DFT results

With r2SCAN, we obtain for YGeO6As (P2_1/m) a volume per atom of 12 Å³/atom.
With r2SCAN, we obtain for MgHf2N3 (P-3m1) a volume per atom of 11 Å³/atom.
Calculations on MnSb7 (R-3m) with r2SCAN yield a volume per atom of 28 Å³/atom.
With r²SCAN+U, we obtain for VZnCuO4 (R-3) a volume per atom of 13 Å³/atom.
With r²SCAN+D4, we obtain for AlScBiTe3 (R-3m) a volume per atom of 33 Å³/atom.
Calculations on SnZnF4 (Pnna) with r2SCAN yield a volume per atom of 14 Å³/atom.
With r2SCAN, we obtain for CaNaI3 (R3c) a volume per atom of 39 Å³/atom.
Calculations on LaTe3S (P4/nmm) with r²SCAN+rVV10 yield a volume per atom of 30 Å³/atom.